hexagonal Sc₄SnBiN₂ (space group P-6m2), neutral Sc on the Bi site (ScBi), 32-atom cell by r2SCAN meta-GGA -> density of states within about 0.4 eV of the Fermi energy 0.502 states/eV per atom
tetragonal Y₂Pt₃PdGe₄ (space group P-4m2), neutral vacancy on the Ge sublattice (VGe) (site 3 of 3), 30-atom cell by rev-vdW-DF2 -> density of states within about 0.4 eV of the Fermi energy 0.493 states/eV per atom
orthorhombic Ni₄AlGe (space group Pmc2₁) by TM -> density of states within about 0.4 eV of the Fermi energy 0.536 states/eV per atom
rhombohedral PdCu (space group R-3m), neutral interstitial C atom (Cᵢ), 32-atom cell by HISS -> density of states within about 0.4 eV of the Fermi energy 0.261 states/eV per atom
monoclinic Sc₈GaB₁₈ (space group C2/m), close pair by HSE06 hybrid DFT -> density of states within about 0.4 eV of the Fermi energy 0.207 states/eV per atom
orthorhombic ordered Zr₁.₅Ti₁.₅V₂Si₃ (space group Amm2), neutral vacancy on the Si sublattice (v_{Si}) (next to 2 Si, 2 Ti, 4 V and 3 Zr), 32-atom cell by DFT (PBEsol) (remark: doubtful: the average over energy may be far from the value at the Fermi level itself, and can even change the other way) -> density of states within about 0.4 eV of the Fermi energy 0.750 states/eV per atom
paolovite (Pd₂Sn), Pb-on-Sn substitution (PbSn), 1 in 8 by r2SCAN+SOC -> density of states within about 0.4 eV of the Fermi energy 0.343 states/eV per atom
hexagonal Y₅Ir₃ (space group P6₃/mcm), Hf-on-Y substitution (HfY) (14-fold site), 1 in 20 by r2SCAN meta-GGA -> density of states within about 0.4 eV of the Fermi energy 0.697 states/eV per atom
tetragonal HfPt₉Sn₂ (space group P4/mmm), neutral vacancy on the Pt sublattice (VPt) (site 3 of 4), 24-atom cell by DFT (PBEsol) (remark: doubtful: the average over energy may be far from the value at the Fermi level itself, and can even change the other way) -> density of states within about 0.4 eV of the Fermi energy 0.350 states/eV per atom
orthorhombic ordered Ag₂Al₀.₅Ga₀.₅ (space group Pmc2₁) by HSE06 hybrid DFT -> density of states within about 0.4 eV of the Fermi energy 0.236 states/eV per atom
hexagonal Zr₆VTe₂ (space group P-62m), Br-on-Te substitution (Br_{Te}), 25% Br by SOGGA -> density of states within about 0.4 eV of the Fermi energy 0.907 states/eV per atom
orthorhombic Fe₂Pt₅Ge (space group Pbam) by BEEF-vdW -> density of states within about 0.4 eV of the Fermi energy 0.947 states/eV per atom, maximum local spin moment 3.050 μ_B
orthorhombic BaCa₂Au₂ (space group Cmc2₁), Rb-on-Ba substitution (RbBa), 1 in 6 by DFT (PBEsol) -> density of states within about 0.4 eV of the Fermi energy 0.681 states/eV per atom
tetragonal Mn₂CoGe (space group P4/mmm) by r2SCAN meta-GGA -> density of states within about 0.4 eV of the Fermi energy 0.618 states/eV per atom, spin polarization near EF -27.49 %, maximum local spin moment 2.862 μ_B
tetragonal Pd₈Zn₂P (space group P4/mmm), Hg-on-Zn substitution (HgZn), 1 in 8 by HSEsol -> density of states within about 0.4 eV of the Fermi energy 0.393 states/eV per atom
monoclinic Tl₂WCl₄Br₂ (space group C2/m), neutral vacancy on the Br sublattice (VBr), 36-atom cell by DFT-LDA -> density of states within about 0.4 eV of the Fermi energy 0.822 states/eV per atom